DFT results

formula & symmetry & case & functional & remark & calculated energy gap [eV] \\
\hline
rhombohedral RuLaBa$_2$O$_6$ & R$\bar{3}$ & +1% uniaxial strain along [0001] & DFT-HSE06 & not the ground state & 2.2 \\